Simulation summary

crystal  space group  system  theory  remark  surface energy [J/m2]
orthorhombic magnesium cadmium zinc oxide MgCdZn2O4(110) slab  #38  7.7 Å thin film  MACE-MPA-0 (machine-learned potential)  -  1.01
Zn3S2Se  Cc  (010) surface, 11.4 Å film  PET-OMat-S (machine-learned potential)  -  0.35
rock-salt AgCl(001) slab  #225  11.2 Å thin film  PET-OMat-S (machine-learned potential)  -  0.11
orthorhombic Ti-Nb-Mo compound TiNbMo2(010) slab  #44  4.4 Å thin film  WC  doubtful: it includes the strain energy of another functional's geometry  2.60
BaNi2As2  C2/m  (001) surface, 11.7 Å film  PET-OMat-S (machine-learned potential)  -  0.50
rhombohedral Fe-Pt-Ni compound FePt2Ni2(10-11) slab  #166  9.1 Å thin film  EAM (force field)  -  2.18
trigonal C1 Ge1 Si2(11-20) slab  #156  5.1 Å thin film  PBE  doubtful: it includes the strain energy of another functional's geometry  0.49
inverse Heusler Mn2RuSi(110) slab  #216  4.1 Å thin film  PBE  -  2.27
FePtPd2Ni2  C2  (100) surface, 6.5 Å film  r2SCAN  doubtful: it includes the strain energy of another functional's geometry  1.66
Ti2NbN3  I4/mmm  (001) surface, 6.4 Å film  PET-MAD-S 1.6 (machine-learned potential)  -  1.39
tetragonal cobalt nickel silicide CoNiSi4(101) slab  #123  9.2 Å thin film  PBEsol  -  1.52
NiO  Fm-3m  (110) surface, 8.6 Å film  rigid-ion Morse (force field)  -  2.07
orthorhombic Ge1 Pt1 Si1 Ti1(100) slab  #31  5.5 Å thin film  PET-OMAD-S (machine-learned potential)  -  1.61
hcp Re(11-20) slab  -  9.6 Å thin film  r2SCAN  doubtful: it includes the strain energy of another functional's geometry  3.21
hexagonal C2 Nb1 Si1(10-10) slab  #186  8.2 Å thin film  LDA  -  1.82
tetragonal strontium palladium arsenide SrPd2As2(100) slab  #139  8.9 Å thin film  PBE  -  0.71